tetragonal KInTe₂ (I4/mcm, No. 140) by DFT (PBE) => energy of formation -0.71 eV per atom
NaCu2 (Fd-3m), neutral Cu vacancy, 48-atom cell by r2SCAN meta-GGA => density of states within about 0.4 eV of the Fermi level 0.263 states/eV per atom
rhombohedral TiBi₂AlO₆ (R3̄, No. 148), (112̄0) surface plane, film thickness 5.5 Å by DFT (PBE) => electron affinity 3.47 eV
tetragonal RuIr (P4/mmm, No. 123) by DFT (PBE) => density of states within about 0.2 eV of the Fermi level 0.936 states/eV per atom, mean Fermi velocity 6.669 10⁵ m/s
TiMo (Cmmm), (100) surface, 7.9 Å film by DFT (PBE) => mean distance to the nearest neighbour 2.603 Å, distance between the film's outermost nuclei 6.235 Å, shortest distance between two atoms 2.554 Å
monoclinic CoNiGeSi (P2₁, No. 4), (001) surface plane, film thickness 13.6 Å by DFT (PBE) => work function 4.71 eV
ThTi2O6 (C2/m) by r2SCAN meta-GGA => energy of formation -3.62 eV per atom [expt.: formation enthalpy = -3095 kJ/mol (brannerite, drop solution calorimetry)]
rhombohedral VAlO₃ (R3̄, No. 148) by DFT (PBEsol) => energy of formation -2.67 eV per atom
tetragonal RuSn₂ (I4/mcm, No. 140), (101) surface plane, film thickness 10.6 Å by DFT (PBEsol) => surface energy 1.13 J/m²
rhombohedral BiFeO₃, Pb_Bi, sublattice concentration 1/6 by DFT (PBE) => lattice constant a 5.602 Å, lattice constant c 14.00 Å, mean distance from the doped site to its 6 nearest neighbours 2.569 Å, change in volume per atom -1.029 %
rhombohedral RuCuAl₄ (R3̄m, No. 166) by PET-OMat-S (machine-learned potential) => shear modulus (Hill average) 30.94 GPa, Young's modulus (Hill average) 84.50 GPa, elastic constant C11 144.9 GPa, elastic constant C12 82.28 GPa, elastic constant C13 81.84 GPa, elastic constant C33 163.4 GPa
MgLaHg2 (Fm-3m) by DFT (PBE) => density of states within about 0.2 eV of the Fermi level 0.496 states/eV per atom, mean Fermi velocity 7.150 10⁵ m/s
tetragonal Sr₂HfSnO₆ (I4/m, No. 87) by r2SCAN meta-GGA (remark: doubtful: the cell and its end members may not have kept one structure) => energy of mixing from SrSnO3 and SrHfO3 in the I4/mcm structure -14.07 meV/atom
Mg3SiGe2N6 (P31m) by DFT (PBEsol) => bulk modulus 145 GPa
Si₃H, V_Si× (site 3 of 3) in a sheet, supercell of 32 atoms, under hydrogen-rich conditions by DFT (PBEsol) (remark: doubtful) => defect formation energy 2.80 eV
orthorhombic Ga₂AlP₃ (Imm2, No. 44), (010) surface plane, film thickness 11.7 Å by HSE06@PBE => ionization potential 5.95 eV